Simulation summary

r2SCAN gives Ga₅PAs₃Sb (R3m, no. 160) an E_f of -0.39 eV per atom.
r2SCAN-L gives CsKNa₂Te₂ (P3̄m1, no. 164) a calculated bandgap energy of 2.40 eV.